Simulation summary

formula, case, theory, remark, energy of the transition state relative to the neutral site alone and H2 in the gas [eV]
regular B-N bond near the interface of h-BN on monolayer MoS2, "1.8 Å into the h-BN from interface 1, total charge 0, reaction: among the atoms of B-N + H2, a step that breaks H-H and forms B-H and N-H", RPBE, one path at one site in one model; a more direct path may be much lower; an end point may not be fully relaxed; may include a change elsewhere in the stack; not checked against measurements, 3.06